The etch step (*O)3Si(NH2) + H2O(g) → (*O)2Si(NH2)(OH) + *OH (H2O breaking the Si-O back bond) on α-cristobalite SiO₂(101) with 4.9 NH₂ per nm² (simulation cell of 1.63 nm²) was studied in RPBE//r²SCAN+rVV10 (remark: r2SCAN+rVV10 missed its lab check on barriers; the surface is metastable, as it has a lower form), where its activation barrier relative to the adsorbed reactants equals 1.75 eV, its E_TS (relative to separated reactants) equals 1.65 eV and its activation energy of the reverse reaction equals 1.24 eV.

dissociation of adsorbed Si₂H₆ into 2 adsorbed SiH₃ on Ru(101̄5) at an O precoverage of 8.9 nm⁻² (in-plane cell area 1.35 nm²) was studied in harmonic transition-state theory on rev-vdW-DF2 (remark: this method missed its lab check on clean surfaces' barriers; it may split as it lands; the layer rearranges into a higher form than its reference, and a lower one may exist; the search may have missed a lower arrangement of the layer), where its log10(k_1/s⁻¹), forward step, T = 200 °C equals 7.7, its log10(k_1/s⁻¹), forward step, T = 300 °C equals 8.6 and its log10(k_1/s⁻¹), forward step, T = 400 °C equals 9.2.